Relaxed structures from a DFT study of these cases:
- C on O's site with added H near the interface of amorphous Al2O3 on β-Ga2O3(-201)
- C on O's site near the interface of amorphous Al2O3 on β-Ga2O3(-201)

They can include metastable forms and reference structures, such as a clean host or a free molecule. Learned potentials proposed many of the starting structures, and made any amorphous part.

A periodic cell (Al48CGa60HO161, charge +2, net moment 1 μB), relaxed in r2SCAN:
271
Lattice="10.5862 0 0 0.3246 10.5813 0 0 0 25.3893" pbc="T T T"
Al 0.471 9.915 0.038
Ga 5.974 8.671 0.13
Ga 3.682 6.652 0.222
Ga 7.833 0.135 0.432
Ga 9.882 2.246 0.36
Ga 1.692 4.231 0.441
O 3.379 4.851 0.826
O 5.448 6.938 0.795
O 7.603 9.07 1.048
O 0.988 2.668 1.092
O 0.402 5.51 1.081
O 4.766 9.948 1.105
O 9.592 0.464 1.19
O 3.883 1.908 1.235
O 6.206 4.011 1.153
O 8.39 6.129 1.165
O 6.651 1.427 1.263
O 2.612 7.685 1.288
O 10.489 8.485 1.317
O 1.85 10.423 1.319
O 8.82 3.379 1.42
Ga 6.459 5.877 2.021
Ga 4.341 3.757 2.084
Ga 2.079 1.598 2.231
Ga 1.04 7.179 2.241
Ga 8.692 8.017 2.19
Ga 3.215 9.271 2.161
Ga 5.069 0.789 2.414
Ga 7.269 2.895 2.474
Ga 9.383 4.942 2.478
Ga 10.842 10.109 2.635
O 4.941 5.303 3.136
O 2.767 3.204 3.176
O 7.123 7.353 3.168
O 3.316 0.385 3.297
O 5.503 2.525 3.331
O 9.892 6.711 3.263
O 7.662 4.636 3.355
O 2.065 6.034 3.44
O 4.281 8.194 3.427
O 1.487 8.828 3.412
O 0.629 1.073 3.502
O 9.26 9.441 3.47
O 6.447 10.261 3.522
O 8.315 1.771 3.613
O 10.514 3.933 3.588
Ga 3.781 6.496 3.943
Ga 5.986 8.534 4.005
Ga 10.004 2.264 4.144
Ga 1.658 4.356 4.066
Ga 7.791 0.101 4.151
Ga 3.181 0.536 5.143
Ga 9.741 6.891 5.122
Ga 5.363 2.664 5.178
Ga 7.543 4.781 5.193
Ga 1.371 8.963 5.242
O 4.873 0.985 5.736
O 9.239 5.225 5.748
O 7.05 3.105 5.773
O 0.822 7.3 5.767
O 3.045 9.46 5.773
O 4.21 3.855 5.941
O 1.475 4.503 5.94
O 6.396 5.976 5.941
O 3.649 6.624 5.864
O 5.851 8.725 5.898
O 7.675 0.275 6.001
O 2.053 1.726 5.974
O 9.851 2.401 6.003
O 8.598 8.064 5.952
O 10.781 10.174 5.991
Ga 4.831 5.406 6.917
Ga 1.883 6.247 6.949
Ga 7.037 7.502 6.938
Ga 4.087 8.363 6.927
Ga 0.488 1.148 6.967
Ga 8.092 2.041 7.004
Ga 2.662 3.274 6.957
Ga 10.27 4.158 6.978
Ga 9.219 9.597 6.968
Ga 6.244 10.495 6.956
O 9.299 0.791 8.015
O 6.542 1.454 8.033
O 0.897 2.917 7.989
O 8.717 3.575 8.05
O 3.09 5.045 7.987
O 0.335 5.666 8.028
O 5.262 7.139 7.97
O 2.513 7.792 7.966
O 7.45 9.244 7.984
O 4.714 9.901 7.985
O 1.5 0.098 8.24
O 3.691 2.228 8.223
O 5.858 4.362 8.214
O 8.058 6.456 8.229
O 10.229 8.563 8.258
Ga 3.219 0.521 8.708
Ga 5.384 2.679 8.738
Ga 7.548 4.79 8.772
Ga 9.761 6.868 8.779
Ga 1.363 8.977 8.752
Ga 9.197 0.913 9.848
Ga 0.76 3.078 9.822
Ga 2.964 5.191 9.841
Ga 5.145 7.257 9.823
Ga 7.339 9.362 9.821
O 2.449 3.516 10.411
O 6.827 7.707 10.427
O 0.264 1.422 10.467
O 4.643 5.611 10.472
O 8.972 9.869 10.505
O 3.104 0.651 10.578
O 5.305 2.81 10.636
O 3.965 8.449 10.581
O 1.211 9.128 10.629
O 6.195 10.57 10.621
O 10.189 4.241 10.665
O 7.425 4.911 10.666
O 1.794 6.369 10.659
O 9.632 7.024 10.663
O 8.067 2.077 10.756
Ga 1.341 0.283 11.581
Ga 6.418 1.552 11.561
Ga 3.522 2.436 11.573
Ga 8.603 3.722 11.613
Ga 2.424 7.9 11.638
Ga 4.603 9.975 11.562
Ga 0.237 5.8 11.661
Ga 7.86 6.681 11.695
Ga 10.059 8.765 11.674
Ga 5.693 4.558 11.759
O 4.664 1.178 12.626
O 2.02 1.792 12.604
O 2.835 9.628 12.641
O 10.663 10.358 12.635
O 4.111 3.955 12.658
O 6.318 6.094 12.726
O 8.485 8.227 12.686
O 9.116 5.468 12.75
O 0.648 7.603 12.796
O 5.618 8.897 12.795
O 7.002 3.354 12.857
O 1.298 4.742 12.862
O 3.421 6.891 12.949
O 9.746 2.721 12.985
C 7.243 0.72 13.364
Ga 9.192 0.918 13.414
Ga 0.998 3.035 13.36
Ga 2.985 5.19 13.441
Ga 7.272 9.36 13.417
Ga 5.122 7.28 13.456
H 9.326 3.231 13.798
Al 4.628 1.11 14.39
Al 2.778 9.724 14.412
O 6.522 1.352 14.479
Al 9.208 5.582 14.545
Al 0.559 7.724 14.614
Al 7.041 3.278 14.77
O 4.456 10.084 14.873
O 8.819 3.866 14.958
O 0.227 6.046 15.106
O 1.379 0.299 15.158
O 0.965 2.957 15.19
O 5.73 4.451 15.205
O 2.154 8.269 15.187
O 9.286 1.155 15.251
O 3.697 2.281 15.342
O 2.952 5.079 15.253
O 8.012 6.642 15.298
O 5.333 7.347 15.309
O 7.296 9.416 15.315
O 9.968 8.821 15.458
Al 6.415 6.031 15.873
Al 2.022 1.716 16.005
Al 9.969 2.785 16.116
Al 4.102 3.914 16.101
Al 7.19 0.637 16.203
Al 5.543 9.014 16.177
Al 10.496 10.433 16.256
Al 1.427 5.22 16.438
Al 8.436 8.18 16.369
O 7.339 2.49 16.478
O 5.566 0.189 16.927
Al 2.324 8.366 17.006
O 10.56 4.209 17.139
O 0.15 1.48 17.184
O 1.504 6.821 17.349
O 3.957 9.069 17.257
O 8.711 10.487 17.313
O 2.653 4.173 17.398
O 6.896 5.29 17.38
O 6.761 8.124 17.363
O 1.055 9.562 17.462
O 2.654 1.082 17.572
O 5.05 3.55 17.679
O 9.305 7.164 17.679
Al 4.105 0.142 17.926
Al 6.877 3.43 17.969
Al 1.115 0.514 18.335
Al 8.226 5.893 18.352
Al 3.769 4.119 18.74
Al 0.322 7.383 18.719
O 8.488 4.139 18.791
Al 10.254 4.058 18.878
Al 7.812 0.484 18.962
O 6.68 1.899 19.046
Al 6.644 8.215 19.15
O 10.673 5.707 19.545
O 2.106 7.896 19.604
O 4.439 0.422 19.65
O 4.151 5.555 19.665
O 7.515 6.739 19.725
O 4.934 8.317 19.714
O 0.5 2.841 19.836
O 7.561 9.576 19.756
O 10.306 8.564 19.923
O 1.198 0.159 19.981
O 9.172 0.664 19.968
O 3.495 2.906 19.989
Al 3.604 7.169 20.14
Al 5.264 2.065 20.246
Al 1.959 3.04 20.835
Al 4.448 9.7 20.804
O 5.842 3.704 20.923
Al 1.25 9.079 20.86
Al 9.091 9.55 20.936
Al 10.563 1.242 20.964
Al 5.037 5.277 21.332
Al 0.328 5.779 21.308
Al 7.999 6.457 21.42
O 1.675 4.632 21.663
O 9.246 5.189 21.825
O 4.095 6.836 21.813
O 2.942 9.397 21.761
O 5.458 1.452 21.935
O 8.664 7.99 21.948
O 1.579 1.801 21.971
O 0.917 7.29 21.986
O 10.634 10.191 21.952
O 6.411 6.216 22.075
O 5.573 9.292 22.086
O 9.518 2.179 22.258
O 8.169 10.512 22.339
Al 5.626 3.104 22.748
O 4.294 4.358 22.727
Al 6.182 0.045 22.758
Al 5.493 7.619 22.842
Al 8.904 3.702 22.915
Al 2.665 4.737 23.171
Al 9.273 0.623 23.251
O 7.2 3.68 23.481
Al 3.11 9.389 23.563
Al 1.746 1.701 23.702
Al 0.99 7.347 23.727
Al 8.634 8.263 23.703
O 6.925 7.934 24.005
O 3.064 0.51 24.101
O 2.071 3.391 24.156
O 2.207 6.112 24.21
O 9.879 7.014 24.24
O 4.276 8.142 24.193
O 1.532 8.929 24.261
O 0.245 1.006 24.375
O 5.277 2.389 24.39
O 9.762 4.126 24.421
O 9.42 9.704 24.424
O 6.207 10.477 24.507
O 8.265 1.655 24.683
Al 4.494 0.952 25.149
Al 6.816 2.864 25.145
Al 9.588 5.64 25.306

A periodic cell (Al48CGa60HO161, charge +2, net moment 1 μB), relaxed in r2SCAN:
271
Lattice="10.5862 0 0 0.3246 10.5813 0 0 0 25.3893" pbc="T T T"
Al 0.47 9.927 0.037
Ga 5.97 8.678 0.128
Ga 3.675 6.663 0.212
Ga 7.831 0.14 0.43
Ga 9.88 2.257 0.357
Ga 1.685 4.245 0.429
O 3.371 4.862 0.829
O 5.44 6.945 0.799
O 0.984 2.684 1.095
O 0.395 5.521 1.084
O 7.594 9.081 1.059
O 4.763 9.954 1.111
O 9.588 0.473 1.194
O 3.88 1.915 1.235
O 6.202 4.014 1.156
O 8.379 6.126 1.171
O 6.648 1.428 1.275
O 2.607 7.692 1.29
O 10.476 8.497 1.327
O 1.848 10.431 1.32
O 8.817 3.378 1.434
Ga 6.451 5.881 2.016
Ga 4.334 3.761 2.071
Ga 2.074 1.605 2.228
Ga 1.028 7.187 2.233
Ga 8.682 8.029 2.197
Ga 3.207 9.281 2.156
Ga 5.066 0.789 2.409
Ga 7.265 2.895 2.474
Ga 9.367 4.948 2.482
Ga 10.827 10.116 2.637
O 4.933 5.305 3.135
O 2.767 3.21 3.179
O 7.116 7.356 3.164
O 3.316 0.396 3.301
O 5.497 2.527 3.331
O 9.88 6.719 3.266
O 7.653 4.628 3.372
O 2.053 6.047 3.434
O 4.275 8.205 3.424
O 1.477 8.837 3.411
O 0.618 1.082 3.491
O 9.241 9.461 3.484
O 8.296 1.784 3.644
O 10.502 3.943 3.592
O 6.433 10.273 3.55
Ga 3.771 6.507 3.92
Ga 1.646 4.367 4.041
Ga 5.981 8.535 3.999
Ga 9.998 2.27 4.141
Ga 7.775 0.116 4.178
Ga 3.175 0.541 5.144
Ga 9.739 6.891 5.124
Ga 5.351 2.67 5.162
Ga 7.537 4.772 5.21
Ga 1.362 8.967 5.239
O 4.864 1.005 5.775
O 7.019 3.103 5.825
O 9.232 5.228 5.754
O 3.639 6.639 5.848
O 0.819 7.305 5.773
O 3.039 9.463 5.768
O 2.01 1.737 5.913
O 1.466 4.524 5.919
O 6.39 6.008 5.894
O 8.592 8.075 5.941
O 5.85 8.73 5.896
O 9.832 2.403 6.002
O 4.222 3.849 5.98
O 10.751 10.18 5.962
O 7.617 0.318 6.051
Ga 0.479 1.145 6.944
Ga 2.592 3.288 6.904
Ga 4.822 5.469 6.878
Ga 7.046 7.486 6.936
Ga 4.076 8.372 6.936
Ga 6.216 10.443 6.935
Ga 8.102 2.055 7.025
Ga 10.252 4.162 6.991
Ga 1.883 6.248 6.958
Ga 9.223 9.588 6.972
O 9.28 0.771 8.005
O 0.869 2.915 7.981
O 8.7 3.583 8.04
O 3.105 5.042 7.991
O 0.348 5.656 8.022
O 5.272 7.168 7.975
O 2.523 7.784 7.966
O 7.462 9.236 7.977
O 4.702 9.916 7.966
O 3.577 2.205 8.134
O 1.493 0.062 8.181
O 6.47 1.555 8.238
O 5.893 4.484 8.158
O 8.085 6.443 8.224
O 10.241 8.544 8.246
Ga 5.149 2.921 8.56
Ga 3.188 0.501 8.715
Ga 7.58 4.792 8.844
Ga 9.787 6.848 8.793
Ga 1.372 8.956 8.763
Ga 9.368 0.814 9.847
Ga 0.799 3.072 9.841
Ga 7.455 9.16 9.819
Ga 3.003 5.165 9.87
Ga 5.169 7.202 9.853
Ga 6.537 1.46 10.206
O 0.409 1.351 10.39
O 2.511 3.472 10.391
O 6.888 7.563 10.43
O 5.275 2.775 10.477
O 4.699 5.544 10.48
O 9.046 9.794 10.471
O 6.257 10.379 10.533
O 3.146 0.603 10.557
O 8.195 2.022 10.641
O 4.043 8.42 10.641
O 1.26 9.096 10.626
O 10.213 4.212 10.677
O 7.472 4.818 10.716
O 1.834 6.351 10.659
O 9.676 6.987 10.665
Ga 1.391 0.263 11.626
Ga 3.565 2.374 11.611
Ga 4.659 9.989 11.619
Ga 0.281 5.755 11.673
Ga 2.475 7.869 11.661
Ga 10.132 8.708 11.68
Ga 8.656 3.642 11.772
Ga 7.916 6.604 11.754
Ga 5.786 4.495 11.859
H 6.723 1.24 12.452
O 4.55 1.069 12.636
O 2.005 1.797 12.592
O 10.673 10.306 12.617
O 4.171 3.9 12.653
O 6.346 6.107 12.745
O 8.552 8.194 12.674
O 2.851 9.582 12.658
O 9.766 2.554 12.849
O 1.342 4.699 12.847
O 9.181 5.462 12.782
O 0.703 7.569 12.803
O 5.738 8.921 12.823
O 7.092 3.472 12.96
O 3.476 6.846 12.954
C 7.158 0.783 13.317
Ga 0.885 3.005 13.321
Ga 9.241 0.898 13.418
Ga 3.024 5.132 13.44
Ga 5.16 7.302 13.466
Ga 7.407 9.309 13.485
Al 4.6 1.096 14.371
Al 2.79 9.705 14.428
O 6.498 1.277 14.456
Al 9.243 5.539 14.588
Al 0.585 7.702 14.623
Al 7.115 3.356 14.797
O 4.462 10.063 14.899
O 1.373 0.284 15.136
O 8.823 3.913 15.115
O 0.265 6.033 15.121
O 9.192 1.084 15.243
O 0.962 2.934 15.159
O 5.737 4.474 15.229
O 2.973 5.06 15.25
O 2.173 8.253 15.204
O 3.706 2.276 15.346
O 8.033 6.645 15.3
O 5.351 7.361 15.318
O 7.336 9.406 15.332
O 9.982 8.797 15.461
Al 6.43 6.044 15.89
Al 2.023 1.709 15.963
Al 9.981 2.832 16.078
Al 4.127 3.908 16.11
Al 7.22 0.627 16.18
Al 5.546 9.015 16.193
Al 10.466 10.419 16.271
Al 1.463 5.228 16.444
Al 8.455 8.157 16.382
O 7.282 2.46 16.456
O 5.589 0.168 16.938
Al 2.329 8.374 17.021
O 0.116 1.477 17.153
O 10.635 4.205 17.15
O 3.959 9.075 17.281
O 8.717 10.464 17.328
O 2.694 4.207 17.409
O 6.892 5.289 17.399
O 1.518 6.827 17.367
O 6.771 8.106 17.368
O 1.053 9.568 17.462
O 2.645 1.093 17.552
O 5.063 3.529 17.699
O 9.316 7.148 17.692
Al 4.108 0.161 17.912
Al 6.884 3.414 17.953
Al 1.105 0.535 18.314
Al 8.234 5.876 18.357
Al 0.328 7.373 18.724
Al 3.793 4.127 18.751
O 8.512 4.12 18.764
Al 10.278 4.052 18.865
Al 7.809 0.474 18.96
O 6.693 1.897 19.055
Al 6.652 8.203 19.151
O 4.439 0.43 19.645
O 10.678 5.7 19.554
O 2.114 7.9 19.618
O 4.169 5.56 19.682
O 7.526 6.728 19.731
O 4.945 8.312 19.728
O 0.506 2.833 19.837
O 7.561 9.567 19.765
O 10.313 8.562 19.925
O 1.192 0.17 19.964
O 9.163 0.657 19.978
O 3.506 2.912 19.999
Al 5.274 2.068 20.243
Al 3.611 7.172 20.15
Al 1.966 3.035 20.832
Al 1.257 9.094 20.845
Al 4.453 9.706 20.797
O 5.851 3.707 20.936
Al 9.094 9.549 20.932
Al 10.562 1.245 20.954
Al 5.045 5.281 21.339
Al 0.332 5.773 21.312
Al 8.005 6.457 21.424
O 1.679 4.627 21.665
O 9.249 5.188 21.837
O 4.094 6.838 21.829
O 2.943 9.408 21.756
O 5.463 1.454 21.938
O 1.581 1.799 21.971
O 0.917 7.28 21.994
O 8.669 7.99 21.95
O 10.64 10.194 21.954
O 6.416 6.223 22.083
O 5.565 9.3 22.095
O 9.519 2.181 22.262
O 8.171 10.504 22.351
Al 5.629 3.108 22.746
O 4.301 4.364 22.738
Al 6.183 0.048 22.76
Al 5.492 7.625 22.842
Al 8.905 3.704 22.918
Al 9.278 0.623 23.245
Al 2.668 4.742 23.167
O 7.201 3.686 23.487
Al 3.107 9.395 23.556
Al 1.745 1.706 23.698
Al 0.985 7.35 23.728
Al 8.632 8.274 23.7
O 6.925 7.943 24.01
O 3.061 0.514 24.103
O 2.071 3.396 24.154
O 2.201 6.112 24.217
O 9.874 7.023 24.25
O 4.273 8.149 24.199
O 1.531 8.932 24.265
O 0.245 1.013 24.379
O 5.277 2.395 24.392
O 9.759 4.125 24.433
O 9.421 9.71 24.431
O 6.206 10.484 24.513
O 8.261 1.663 24.69
Al 4.49 0.96 25.145
Al 6.816 2.871 25.142
Al 9.58 5.647 25.308

A periodic cell (Al48CGa60HO161, charge +2, net moment 1 μB), relaxed in r2SCAN:
271
Lattice="10.5862 0 0 0.3246 10.5813 0 0 0 25.3893" pbc="T T T"
Al 0.472 9.928 0.028
Ga 5.975 8.675 0.121
Ga 3.684 6.652 0.215
Ga 7.833 0.136 0.418
Ga 9.886 2.248 0.351
Ga 1.697 4.229 0.441
O 3.381 4.852 0.834
O 5.45 6.937 0.79
O 7.605 9.072 1.045
O 0.989 2.669 1.098
O 0.405 5.508 1.084
O 4.769 9.945 1.103
O 9.593 0.463 1.187
O 3.885 1.908 1.233
O 6.214 4.012 1.152
O 8.395 6.128 1.165
O 6.655 1.424 1.265
O 2.615 7.68 1.291
O 10.488 8.482 1.316
O 1.85 10.421 1.318
O 8.827 3.375 1.422
Ga 6.462 5.873 2.013
Ga 4.344 3.751 2.08
Ga 2.08 1.592 2.229
Ga 1.041 7.173 2.239
Ga 8.693 8.011 2.18
Ga 3.219 9.268 2.153
Ga 5.073 0.782 2.404
Ga 7.275 2.888 2.469
Ga 9.388 4.933 2.476
Ga 10.84 10.1 2.627
O 4.946 5.296 3.137
O 2.772 3.194 3.183
O 7.128 7.346 3.165
O 3.317 0.378 3.289
O 5.505 2.521 3.323
O 9.894 6.699 3.266
O 7.667 4.627 3.355
O 2.064 6.028 3.45
O 4.283 8.187 3.428
O 1.482 8.818 3.409
O 0.631 1.058 3.507
O 9.263 9.43 3.476
O 6.446 10.254 3.522
O 8.316 1.766 3.619
O 10.514 3.923 3.599
Ga 3.784 6.489 3.939
Ga 5.99 8.525 4
Ga 7.792 0.093 4.141
Ga 10.008 2.25 4.149
Ga 1.659 4.346 4.067
Ga 3.176 0.52 5.134
Ga 9.745 6.864 5.122
Ga 5.357 2.656 5.163
Ga 7.546 4.763 5.19
Ga 1.365 8.948 5.235
O 4.87 0.975 5.716
O 7.044 3.089 5.767
O 9.239 5.202 5.756
O 0.815 7.292 5.781
O 3.041 9.44 5.752
O 1.475 4.487 5.946
O 6.398 5.955 5.941
O 3.654 6.61 5.867
O 5.871 8.705 5.897
O 7.675 0.251 5.998
O 2.05 1.711 5.969
O 9.85 2.366 6.015
O 4.215 3.838 5.955
O 8.612 8.029 5.984
O 10.784 10.148 6.023
Ga 4.839 5.389 6.925
Ga 1.884 6.229 6.949
Ga 7.042 7.462 6.945
Ga 4.077 8.344 6.913
Ga 6.229 10.481 6.928
Ga 0.505 1.128 6.976
Ga 8.08 2.021 6.982
Ga 2.661 3.252 6.959
Ga 10.271 4.14 6.99
Ga 9.219 9.574 6.974
O 4.69 9.882 7.932
O 9.265 0.753 8.04
O 6.53 1.438 8.018
O 0.897 2.897 8
O 8.723 3.539 8.05
O 3.094 5.026 7.986
O 0.332 5.665 8.024
O 5.269 7.13 7.973
O 2.497 7.781 7.96
O 7.467 9.232 7.992
O 1.509 0.075 8.246
O 3.685 2.195 8.219
O 5.881 4.352 8.223
O 8.058 6.418 8.261
O 10.172 8.599 8.365
Ga 3.234 0.488 8.738
Ga 5.37 2.676 8.716
Ga 7.573 4.74 8.831
Ga 9.761 6.854 8.797
Ga 1.353 8.961 8.765
Ga 9.138 1.101 9.814
Ga 0.78 3.057 9.844
Ga 2.962 5.16 9.838
Ga 5.149 7.234 9.825
Ga 7.208 9.349 9.782
O 5.913 10.505 10.332
O 0.238 1.383 10.439
O 2.47 3.483 10.411
O 4.65 5.583 10.443
O 6.843 7.697 10.44
O 3.046 0.634 10.603
O 7.954 2.258 10.592
O 5.282 2.787 10.626
O 10.2 4.252 10.627
O 3.958 8.404 10.586
O 1.204 9.079 10.641
O 7.445 4.898 10.723
O 1.805 6.336 10.659
O 9.661 7.039 10.683
O 8.665 10.17 10.89
Ga 6.297 1.346 11.312
Ga 1.345 0.277 11.597
Ga 3.497 2.425 11.64
Ga 4.539 9.938 11.601
Ga 8.687 3.7 11.711
Ga 5.675 4.584 11.736
Ga 0.271 5.745 11.681
Ga 7.889 6.636 11.703
Ga 2.455 7.841 11.661
Ga 10.186 8.654 11.79
C 7.763 0.227 12.094
O 4.728 1.155 12.619
O 1.989 1.795 12.639
O 4.142 3.941 12.67
O 6.321 6.105 12.71
O 8.566 8.147 12.71
O 2.879 9.587 12.652
O 10.807 10.224 12.686
O 9.72 2.555 12.822
O 9.14 5.44 12.761
O 0.73 7.502 12.835
O 5.689 8.926 12.776
O 1.309 4.669 12.852
O 3.471 6.835 12.941
O 7.012 3.466 12.984
H 6.714 2.547 13.079
Ga 9.242 0.838 13.306
Ga 0.824 2.992 13.382
Ga 7.368 9.336 13.392
Ga 2.974 5.144 13.466
Ga 5.15 7.299 13.472
Al 4.677 1.222 14.439
Al 2.781 9.767 14.424
Al 9.194 5.583 14.58
Al 0.605 7.681 14.659
O 6.364 1.674 14.76
O 4.45 10.174 14.875
O 1.312 0.305 15.137
O 9.058 0.972 15.125
Al 7.072 3.337 15.072
O 8.759 3.963 15.076
O 0.236 6.019 15.128
O 0.823 2.95 15.213
O 2.19 8.287 15.186
O 7.273 9.528 15.205
O 3.604 2.339 15.338
O 5.736 4.532 15.327
O 2.93 5.083 15.271
O 8.026 6.717 15.316
O 5.338 7.415 15.307
O 9.991 8.788 15.423
Al 1.947 1.75 15.969
Al 6.443 6.142 15.973
Al 7.26 0.676 16.078
Al 4.102 3.935 16.131
Al 9.788 2.862 16.18
Al 5.535 9.1 16.151
Al 10.483 10.42 16.175
Al 8.478 8.267 16.42
Al 1.422 5.219 16.465
O 7.704 2.512 16.71
O 5.607 0.2 16.969
Al 2.336 8.39 17.008
O 10.604 1.447 17.127
O 10.569 4.224 17.201
O 3.954 9.12 17.248
O 8.678 10.334 17.248
O 1.516 6.842 17.345
O 6.758 8.125 17.313
O 2.697 4.219 17.431
O 6.945 5.308 17.438
O 1.034 9.557 17.438
O 2.586 1.111 17.543
O 5.107 3.514 17.714
O 9.327 7.206 17.707
Al 4.086 0.207 17.898
Al 6.953 3.447 18.108
Al 1.039 0.526 18.296
Al 8.273 5.928 18.391
Al 0.347 7.416 18.72
Al 3.819 4.122 18.758
Al 7.803 0.459 18.892
Al 10.27 4.091 18.927
O 8.51 4.2 18.923
O 6.702 1.892 19.107
Al 6.634 8.232 19.117
O 4.418 0.449 19.637
O 10.7 5.743 19.564
O 2.118 7.919 19.601
O 4.182 5.572 19.67
O 7.515 6.782 19.731
O 4.933 8.332 19.7
O 7.558 9.578 19.737
O 0.505 2.845 19.843
O 1.189 0.182 19.949
O 9.171 0.662 19.909
O 10.319 8.582 19.931
O 3.507 2.922 20.008
Al 3.612 7.182 20.134
Al 5.266 2.063 20.251
Al 1.967 3.045 20.837
Al 1.258 9.116 20.845
Al 4.445 9.719 20.782
Al 10.551 1.258 20.931
O 5.85 3.717 20.923
Al 9.087 9.569 20.913
Al 5.048 5.294 21.334
Al 0.34 5.804 21.322
Al 8.004 6.481 21.417
O 1.678 4.64 21.67
O 9.255 5.216 21.836
O 4.1 6.854 21.811
O 2.942 9.423 21.751
O 5.446 1.465 21.945
O 8.673 8.011 21.946
O 10.63 10.222 21.935
O 1.581 1.806 21.968
O 0.933 7.308 21.998
O 6.419 6.231 22.078
O 5.567 9.309 22.075
O 9.513 2.195 22.241
O 8.168 10.533 22.322
Al 6.182 0.056 22.748
Al 5.629 3.119 22.745
O 4.304 4.377 22.732
Al 5.496 7.637 22.831
Al 8.908 3.719 22.905
Al 9.275 0.637 23.23
Al 2.671 4.745 23.17
O 7.205 3.692 23.479
Al 3.116 9.403 23.551
Al 1.749 1.709 23.693
Al 1 7.359 23.734
Al 8.641 8.272 23.698
O 6.93 7.95 23.998
O 3.067 0.521 24.1
O 2.077 3.397 24.157
O 2.217 6.12 24.217
O 9.887 7.025 24.246
O 4.282 8.157 24.19
O 1.54 8.943 24.262
O 0.246 1.018 24.371
O 5.282 2.405 24.391
O 9.765 4.13 24.42
O 9.423 9.716 24.414
O 6.213 10.489 24.503
O 8.267 1.664 24.68
Al 4.499 0.965 25.139
Al 6.825 2.875 25.136
Al 9.594 5.645 25.302
